Within HISS, As on Si's site next to interstitial H in alpha-quartz SiO2 (P3221) (net spin 1 μB at charge -1 and 0 μB at charge -2, in a metastable form at charge -2) (remark: it has rearranged away from the named sites; one charge is never the lowest (negative U); the pair isn't bound at some charges) is found to have a ΔQ (-1/-2) of 5.15 amu^½ Å and a peak atomic displacement for the -1/-2 charge-state pair of 0.47 Å. Within r²SCAN, an O atom (neighbours Zn at 1.92 Å (which has 5 O), Zn at 2.00 Å (4 O), In at 2.09 Å (6 O), In at 2.51 Å (6 O); 2.52 Å from the defect) at interstitial H (charge 0; as H on metal; nearest metals Zn at 1.7 Å, In at 2.1 Å, In at 2.7 Å, In at 3.1 Å and Ga at 3.3 Å) in a-InGaZnO₄ (remark: a learned potential made the glass; the structure isn't a minimum in HSE06; this form is never the stable one in HSE06) is found to have a s-orbital spin population in the atom's PAW sphere of 0.004 electrons and an atomic p spin population (PAW sphere) of 0.089 electrons. Within rev-vdW-DF2, an ordered monolayer of the carboxylic acid C13H26O2 (R-COOH → RCOO* + ½ H2, R = dodecyl) on Ru(0001) (clean surface) (5.29 molecules per square nanometre, with 1 in the computational cell) (remark: this kind of calculation missed its lab check; such tilts were far too large) is found to have a chain tilt angle from the surface normal of 4 °. The reaction O-[C4H12NSi]* + HfCp(OMe)3 → O-Hf(C5H5)(OMe)2* + [C4H12NSi]OMe (HfCp(OMe)3 = (cyclopentadienyl)trimethoxohafnium) at a full inhibitor layer of bis(dimethylamino)dimethylsilane (bound by SiMe2(NMe2)2 + H* → SiC4H12N* + C2H7N; 1.7 per nm²) on a-HfO₂ slab with 6.7 surface OH per nm² (1.19 nm² surface unit cell, gas-phase pressure of 10 Pa) was studied in transition-state theory on HSE06-D3(BJ)//r2SCAN+rVV10 (remark: not checked against measurements; no saddle was found; one patch of a glass that a learned potential made; the products lie above the transition state; with estimated vibrations), where its log10 of net reaction events per site per second at 150 °C, disregarding competing reactions equals -7.1, its log10 of net reaction events per site per second at 250 °C, disregarding competing reactions equals -7.2 and its log10 of net reaction events per site per second at 350 °C, disregarding competing reactions equals -7.2. Within r2SCAN+rVV10, 4H-SiC(0001), with one OH on each top Si atom, after replacing 3.1 OH per nm² by Cl (0.98 nm² cell) (remark: from a provisional projection; on the hexagonally stacked one of this polytype's two terraces; the starting surface has a lower form) is found to have a baseline mean ICOHP per surviving Si–C back bond, prior to modification, surface Si that goes on to bond 1 added Cl of -7.24 eV and a post-modification mean ICOHP of surviving back bonds to C at surface Si bonded to 1 added Cl of -7.19 eV. The reaction SiH2Br2(g) → SiH2Br* + Br* (dissociative adsorption) at two bonded surface atoms (bare Si and bare Si) on otherwise H-covered Si(110) (1.25 nm² cell) was studied in HSE06-D3(BJ)//r2SCAN+rVV10 with a CCSD(T) cluster correction (remark: not checked against measurements), where its initial-state adsorption energy ΔE_ads (negative if energetically favourable) equals -0.52 eV and its E(product) − E(separated reactants) equals -2.69 eV.